Computed values

Calculations on a surface Al atom (bonded to 3 N, and to Cl of the adsorbate; 1.8 Å below the adsorbate-free surface's top heavy atom) beside intact adsorbed AlMe2Cl on AlN(0001) surface with three F atoms per four surface Al atoms (coverage 1.00 per nm²) with r2SCAN ΔSCF on r2SCAN+rVV10 geometries (remark: its lab check passed, but had no case like this; the slab has an unscreened polarization field; the slab's own field lowers the top's lines by roughly 0.55 eV against the substrate's; its calibration, in a metal, may not carry over; at best metastable, as a reacted form is lower; a bond of the surface opens) yield a core-level Al 2p3/2 binding energy (from the vacuum level of the adsorbate-free surface, calibrated to one measured line) of 80.38 eV. With r2SCAN ΔSCF on r2SCAN+rVV10 geometries, we obtain for a surface Al atom (bonded to 3 O, and to N of the adsorbate; 0.3 Å above the adsorbate-free surface's top heavy atom) beside intact adsorbed MeNH2 on clean (0001) face of Al2O3 in the alpha phase (coverage 0.73 per nm²) (remark: its calibration, in a metal, may not carry over) a core-level Al 2p3/2 binding energy (from the vacuum level of the adsorbate-free surface, calibrated to one measured line) of 78.29 eV.